First-principles data

## Ba2NbO4 [I4/mmm, no. 139]
SevenNet-0 (machine-learned potential) results
formation energy: -2.7 eV per atom

## AgGaSe2 [P3m1, no. 156]
PET-MAD-S 1.6 (machine-learned potential) results
formation energy: -0.4 eV per atom
lab value: AgGaSe2 (I-42d): formation enthalpy = -239.4 kJ/mol (298 K, EMF)

## BaTeP2O8 [C2/m, no. 12]
DFT-PBEsol results
formation energy: -2.2 eV per atom

## Gd2Ni2In [P4/mbm, no. 127]
MACE-MPA-0 (machine-learned potential) results
formation energy: -0.5 eV per atom

## Ni3AgCu2Sn2 [R3m, no. 160]
MACE-MPA-0 (machine-learned potential) results
formation energy: 0.0 eV per atom

## AgSnBi [P-43m]
TM results
remark: doubtful: it includes the strain energy of another functional's geometry
formation energy: 0.1 eV per atom

## VW4S9Te [R3m, no. 160]
r²SCAN+D3(BJ) results
formation energy: -0.9 eV per atom

## Pb3CdSnTe5 [R-3m], R3m order with 14% unlike pairs
SCAN+rVV10 results
remark: doubtful: it includes the strain energy of another functional's geometry
formation energy: -0.3 eV per atom

## CaBi2O6 [P-31m, no. 162]
LAK results
formation energy: -1.5 eV per atom

## Zr3VSe8 [R-3m, no. 166]
DFT (LDA) results
remark: doubtful: it includes the strain energy of another functional's geometry
formation energy: -1.1 eV per atom

## pyrochlore Ca2Ta2O7
DFT-HSE06 results
formation energy: -3.2 eV per atom

## Rh3VAs4 [Pm, no. 6]
MACE-MPA-0 (machine-learned potential) results
formation energy: -0.5 eV per atom

## Sc2FeIr2CoAl2 [P-4m2]
DFT-HSE06 results
remark: doubtful
formation energy: -0.7 eV per atom

## BaKBiTe3 [P21/m]
SCAN+rVV10 results
remark: doubtful: it includes the strain energy of another functional's geometry
formation energy: -1.0 eV per atom

## ZrS [P63mc]
RPA@r²SCAN results
remark: doubtful: it includes the strain energy of another functional's geometry
formation energy: -1.3 eV per atom

## Ga2AlN2Sb [P63mc, no. 186]
vdW-DF-cx results
remark: doubtful: it includes the strain energy of another functional's geometry
formation energy: -0.4 eV per atom

## UAu2Sn [R-3m, no. 166]
BEEF-vdW results
remark: doubtful: it includes the strain energy of another functional's geometry
formation energy: -0.3 eV per atom

## CaPdAgSn2 [F222, no. 22], F222 order
DFT-PBEsol results
formation energy: -0.5 eV per atom

## Na2CdSTe [P3m1, no. 156]
DFT-r2SCAN results
formation energy: -1.0 eV per atom

## Co2Ru2GeSi [P4mm, no. 99]
DFT-PBEsol results
formation energy: 0.0 eV per atom

## YSc2InN4 [Cm, no. 8]
DFT-PBEsol results
formation energy: -1.4 eV per atom

## Sc2Bi2TeSe [P4mm, no. 99]
DFT (LDA) results
remark: doubtful: it includes the strain energy of another functional's geometry
formation energy: -0.8 eV per atom

## Ir4Au5Ni [P4/mmm, no. 123]
BEEF-vdW results
remark: doubtful: it includes the strain energy of another functional's geometry
formation energy: 0.5 eV per atom

## BaBi2Sc2O7 [R32, no. 155]
LAK results
remark: doubtful: it includes the strain energy of another functional's geometry
formation energy: -2.6 eV per atom